DFT results

formula, system, functional, remark, lattice constant along the metal-oxygen chain axis [Å], lattice constant along the halogen-bridged axis [Å], thickness d (outermost atomic plane to outermost atomic plane) [Å], metal dimerization (long minus short metal-metal distance across the halogen bridges) [Å], in-plane dipole moment per unit area (2D polarization) [pC/m], mean effective charge of a metal cation over its polar off-centre shift [e]
NbOI2-type NbOBr2 monolayer, "biaxial strain of +4%, optimized from a polar starting geometry", DFT (r2SCAN), not checked against measurements, 4.041, 7.314, 4.12, 1.083, 223, 8.3